With r2SCAN on r2SCAN+rVV10 geometries, we obtain for a surface O atom (bonded to Si, and to Ta of the adsorbate; level with the adsorbate-free surface's top heavy atom) beside reacted Ta(NMe2)5 (turned into C10H31N5Ta (with H from the slab, on O)) on α-cristobalite SiO₂(101) surface with 4.9 single silanol groups per nm² (at a coverage of 0.61/nm²) (remark: other products may be lower) a ground-state Bader charge of O of -1.47 e and an O Bader charge (core-hole state, incl. hole charge) of -0.85 e.